DFT results

crystal; symmetry; case; method; remark; result
the gas-phase dissociative ionization e⁻ + WF5(OtBu) → WF4(OtBu) + F⁺ + 2 e⁻; -; -; r2SCAN-D4//ωB97X-D3(BJ); not checked against measurements; thermochemical reaction threshold ΔE(0 K) 22.98 eV
α-cristobalite SiO2 (101) with silanol number α_OH = 4.9 nm⁻² (single silanols); -; "O atom (bonded to C and Sn; accepting an H bond from O; one of 4 alike) of intact adsorbed Sn(OMe)4, coverage 0.61 per nm²"; r2SCAN on r2SCAN+rVV10 geometries; -; "Q_Bader of O (ground state) -1.20 e; Bader charge on core-ionised O, counting the hole's positive charge -0.71 e; core-hole-induced increase in the adsorbate's Bader electron count (overestimates CT) 0.12; peak-to-peak variation of the initial-state oxygen 1s shift among like atoms 0.41 eV"
SiPh(OMe)3 adsorbed on TiN(111), with a full layer of O in the places of the next N; -; coverage 0.68 per nm², intact; r2SCAN+rVV10; "not checked against measurements; an idealized termination; a bond of the surface opens"; energy of adsorption, negative when adsorption is favorable -1.60 eV
cubic zinc-blende Al0.83Sc0.17N with 2.08% of the cations substituted by Gd; -; stress-free, one quasi-random Al39Sc8GdN48 cell; r2SCAN+rVV10; -; "effective coordination number (ECN) of N 3.9; average bond distance of N to its bonded neighbors 1.924 Å"
amorphous As2Se3; -; reaction As-Se + H2O → As-OH + H-Se of one molecule with one As-Se bond, at one 2.4 Å bond picked for a low transition state and for a low product, with the attacked As bonded to 3 Se, and the leaving Se to 2 As at an angle of 86° to the bond; r2SCAN+rVV10; "a learned potential made the glass; the molecule falls apart with next to no barrier"; zero-point energy correction to the reaction energy (relative to the free gas and the empty glass) -0.01 eV
reaction RuCl2(CO)3(g) + 1/3 Al(CH3)3(g) → Ru(s) + 1/3 AlCl3(g) + CH3Cl(g) + 3 CO(g); -; -; RPBE//rev-vdW-DF2; this method missed its lab check, putting depositions too far uphill; "E_elec(products) − E_elec(reactants) 1.33 eV; reaction free energy ΔG(T = 200 °C, p_i = 1 bar for each gas) -0.69 eV; reaction free energy ΔG(T = 300 °C, p_i = 1 bar for each gas) -1.08 eV; reaction free energy ΔG(T = 400 °C, p_i = 1 bar for each gas) -1.46 eV"
amorphous InGaZnO_x (In/Ga/Zn molar ratio 1/4/1); -; "Ga atom (bonded to 4 O; 3.38 Å from the defect) at an O vacancy (charge 0; the missing O was bonded to 1 In and 2 Ga; nearest metals Ga at 1.3 Å, Ga at 1.7 Å, In at 2.5 Å, Ga at 3.1 Å and Ga at 3.4 Å)"; LAK on r2SCAN geometries; "such values missed their lab check; a learned potential made the glass"; ⁷¹Ga quadrupolar coupling constant C_Q 17.6 MHz
gas-phase dissociation AlCl2(SMe)⁺ → AlCl(SMe)⁺ + Cl; -; -; ωB97M-V//ωB97X-D3(BJ); not checked against measurements; dissociation energy D_0 2.89 eV
gas-phase dissociative ionization e⁻ + InBr3(OMe2) → InBr2(OMe2) + Br⁺ + 2 e⁻; -; -; B2GP-PLYP-D3(BJ)//ωB97X-D3(BJ); not checked against measurements; thermochemical reaction threshold ΔE(0 K) 15.10 eV
p(2×2)-O/Ir(111) (0.25 ML, fcc hollow); -; "surface O atom (bonded to H and 2 Ir; 0.4 Å above the adsorbate-free surface's top heavy atom) beside the adsorbed product of the step Ru(EtCp)2 → C14H17Ru* + H* (Ru(EtCp)2 dissociates at a C-H bond of an ethyl's CH3), coverage 0.98 per nm²"; RPBE ΔSCF on r2SCAN+rVV10 geometries; "its lab check passed, but had no case like this; the product may have lower forms"; binding energy E_b of the oxygen 1s level with respect to the Fermi energy after calibration to one experimental line 530.63 eV
gas-phase DEA pathway from B(GeH3)Cl2 to the fragment anion GeH3⁻ and its neutral counterpart BCl2; -; -; r2SCAN-D4//ωB97X-D3(BJ); not checked against measurements; thermochemical reaction threshold ΔE(0 K) 1.63 eV
Ti(OiPr)4 adsorbed on bare Mo(110); -; coverage 0.65 per nm², intact; rev-vdW-DF2; the same calculation in r2SCAN+rVV10 missed its lab check; energy of adsorption, negative when adsorption is favorable -3.15 eV
wurtzite-type ZnO(10-10), clean surface; -; reaction ZnCl2(CO)2* + 2 H* (on O) → Zn vacancy holding 2 H + ZnCl2(CO)2(g) at a top Zn atom (originally bonded to 3 O), 1.34 nm² cell; HSE06-D3(BJ)//r2SCAN+rVV10; "not checked against measurements; a state may be metastable"; etch product desorption energy 3.19 eV
clean W(110) surface; -; "reaction [CH3O3S]* + HfCl4 → Cl* + [CH3O3S]HfCl3* at a full inhibitor layer of methanesulfonic acid (bound by MeSO3H → CH3SO3* + ½ H2; 6.1 per nm²), 1.48 nm² cell"; r2SCAN+rVV10; -; "Bader partial charge on the reacting W atom in the transition-state structure 0.28 e; Bader partial charge on the reacting O atom in the transition-state structure -1.36 e; Bader partial charge on the reacting Hf atom in the transition-state structure 2.49 e; Bader partial charge on the reacting Cl atom in the transition-state structure -0.68 e"
rutile TiO2 with 1 Sn for Ti in 16 formula units; -; stress-free, space group Cm, the ideal rutile cell's axes a ≤ b; GGA-PBEsol; "not checked against measurements; functionals disagree on whether it's polar; undoped rutile TiO2 comes out much too soft; includes local shifts around the defects"; "average Ti polar off-centering along a 0.010 Å; average polar shift of Ti in the b direction 0.023 Å; average polar displacement of Ti along c 0.000 Å"
single gas-phase pair of neutral Cl and Ca atoms; -; lowest electronic state found, spin-unrestricted; scalar-relativistic r2SCAN; -; "number of excess majority-spin electrons at a distance of 0.2 Å 5; number of excess majority-spin electrons at a distance of 0.3 Å 3; number of excess majority-spin electrons at a distance of 0.35 Å 3; number of excess majority-spin electrons at a distance of 0.4 Å 1; number of excess majority-spin electrons at a distance of 0.45 Å 1; number of excess majority-spin electrons at a distance of 0.6 Å 3"
trilayer with WS2 outer layers, a MoS2 middle layer and an AbA BaB AbA arrangement; -; sites lettered from the bottom, anions in capitals, strained to a common lattice; optB86b-vdW; not checked against measurements; "interlayer distance between the facing atomic planes of layers 1 and 2 from the bottom 3.068 Å; interlayer distance between the facing atomic planes of layers 2 and 3 from the bottom 3.068 Å"
Ta(NMe2)5 adsorbed on bare monoclinic ZrO2(-111); -; coverage 0.75 per nm², intact; ωB97M-V//r2SCAN+rVV10; "not checked against measurements; partly dissociated, with a bond stretched by over 18%"; energy of adsorption, negative when adsorption is favorable -2.74 eV
the gas-phase reaction Si(CH3)3(NHSi(CH3)3) + cyclo[OSiH2OSiH2OSiH2] → Si(CH3)3(NHSiH2OSiH2OSiH2OSi(CH3)3); -; "second reactant: a molecular model of a siloxane ring of three Si; surface modeled: silica"; r2SCAN-D4//ωB97X-D3(BJ); not checked against measurements; H(TS) − H(separated reactants) at 298 K on the singlet (S = 0) surface 105.0 kJ mol⁻¹
amorphous Ga-Zn oxide (Ga:Zn = 2:1); -; "O atom (bonded to 2 Ga and 1 Zn; 3.17 Å from the defect) at an O vacancy (charge 0; the missing O was bonded to 2 Ga and 2 Zn; nearest metals Ga at 1.4 Å, Ga at 1.6 Å, Zn at 2.1 Å, Zn at 2.6 Å and Ga at 3.4 Å)"; r²SCAN; "such values missed their lab check; a learned potential made the glass"; "¹⁷O quadrupolar coupling constant C_Q 5.21 MHz; asymmetry η_Q of the quadrupole coupling tensor 0.24"
beta-Si3N4; -; V_N defect, charge +2, spin 1/2, on the N site with 3 Si at a mean 1.73 Å, about Cs symmetry, nucleus: Si with 3 N at 1.68 Å, with the most spin; r2SCAN on HSE06 geometries; this charge is never the stable one; net spin within the atom's Voronoi cell 0.210 electrons
amorphous SiOCN with 11 at.% H (Si40O40N18C10H14 model); -; one NH3 molecule, at one cell's lowest site, centred 2.25 Å from the nearest atom of the undisturbed glass, closest contact H to O 2.10 Å; PBE0-D3(BJ) on r2SCAN+rVV10 geometries; "not checked against measurements; the glass is a bond-switching model"; E_sol (vs. free gas, < 0 if bound) -0.67 eV
a-HfO2 slab with 6.7 surface OH per nm²; -; "(cyclopentadienyl)tris(dimethylamido)hafnium adsorbed on a full inhibitor layer of 3-hexyne (bound by hexyne + H* → C6H11*; 2.5 per nm²), 1.19 nm² cell, gas at 10 Pa"; transition-state theory on rev-vdW-DF2//r2SCAN+rVV10; "not checked against measurements; one patch of a glass that a learned potential made; with estimated vibrations"; log₁₀ of the equilibrium fractional surface coverage of the undissociated molecule at 250 °C, reactions excluded -9.5
cubic Ta; Im-3m, No. 229; Mn_Ta defect; PBEsol + defect scattering theory; it's magnetic in only some functionals; Δρ_0/c in the dilute limit 0.933 μΩ cm per at.%
orthorhombic Si2N2O; Cmc21, No. 36; B_Si–H_i center, charge +1, spin 1/2, about C1 symmetry, nucleus: Si with 1 O at 1.61 Å and 3 N at 1.70 to 1.82 Å, 1.82 Å from the atom with the most spin; PBEsol on HSE06 geometries; the isotropic part lacks core polarization; "Fermi-contact hyperfine coupling a for silicon-29 15.3 MHz; silicon-29 dipolar hyperfine coupling constant (A∥ − A_iso)/2 0.24 MHz"
monoclinic HfZrO4; Pc, No. 7; Ga_Hf–V_O center, an ordered alloy, in its lowest form at each charge; r²SCAN; not checked against measurements; "lowest principal value of the force dipole tensor at defect charge q = -1, Fermi level at the top of the valence band (positive when it dilates the crystal) -2.0 eV; median eigenvalue of P_ij for q = -1 and E_F = E_v (positive = lattice expansion) 0.8 eV; P_max(q = -1, E_F = E_VBM), largest eigenvalue of the elastic dipole tensor (positive = expansion) 5.2 eV"
the aqueous reaction HBr + Sn(OH)2(CH3)(OSn(OH)2(CH3)) → SnBr(OH)2(CH3) + Sn(OH)3(CH3); -; undissociated molecules at 1 mol/L in pure water, no explicit solvent; LC-ωPBE-D3(BJ)/SMD//B3LYP-D4; checked against only a few measurements; Gibbs free energy of reaction at 25 °C -84.1 kJ mol⁻¹
lone Ag adatom on a suspended 1H-MoS2 sheet, one layer thick, with a 21.8° tilt boundary of pentagons and heptagons with Mo-Mo bonds; -; at the transition state for passing through; r2SCAN+rVV10; -; "atom–sheet distance, measured from the sheet's mid-plane 0.00 Å; q_Bader(Ag) 0.06 e; Hirshfeld spin moment of Ag 0.03 μ_B; total spin moment M_tot 1 μ_B; shortest silver–molybdenum distance 2.49 Å; shortest silver–sulfur distance 2.51 Å"
amorphous InGaZnO4 (cooled at 270 K/ps); -; "In atom (with a share of the trapped electrons; neighbours O at 2.05, 2.13 and 2.18 Å; nearest metal In at 2.80 Å; 4.16 Å from the defect) at an O vacancy holding one H (charge -1; as H on metal; the missing O was bonded to 2 In and 2 Ga; nearest metals Ga at 1.8 Å, Ga at 2.3 Å, In at 2.5 Å, Zn at 3.4 Å and In at 3.5 Å)"; LAK ΔSCF on r2SCAN geometries; "not checked against measurements; a learned potential made the glass; the structure isn't a minimum in HSE06; it may ionize in a larger cell; metals trap two of the electrons, and in HSE06 such forms are almost never as stable as charge +1; includes a lasting rearrangement of the glass; without the cell's charged background, about 0.2 eV higher per unit of positive charge"; In 3d core-level binding energy shift relative to the In average in the defect-free film -0.49 eV
gaseous GaCl2(NSi2H6); -; name: dichloro(disilylamido)gallium; r2SCAN-D4//ωB97X-D3(BJ); not checked against measurements; "AIE 9.15 eV; vertical electron affinity (VEA) 0.35 eV; adiabatic electron affinity E_ea 1.83 eV; negative-ion vertical detachment energy 3.16 eV"
Ge–O bond cleavage in Ge(OH)3-OSiH3 (a cluster model of SiGe oxide) by H3PO4 in aqueous solution; -; 3 further explicit waters, etchant at 1 mol/L, associative path; PBE0-D3(BJ)/SMD//B3LYP-D4; this method missed its lab check; "ΔG‡ at 25 °C (maximum rise in G from the reactants or any prior minimum) 35.4 kJ mol⁻¹; log10 of the pseudo-first-order Eyring rate constant per bond in s⁻¹ at 25 °C and 1 mol/L etchant 6.6"
non-crystalline Ga-Zn oxide of metal composition Ga:Zn = 1:2; -; Ga atom (bonded to 4 O at 1.83 to 1.86 Å), defect-free, quenched sample 1; r²SCAN; "such values missed their lab check; a learned potential made the glass"; "⁷¹Ga quadrupolar coupling constant C_Q 6.2 MHz; asymmetry η_Q of the quadrupole coupling tensor 0.60"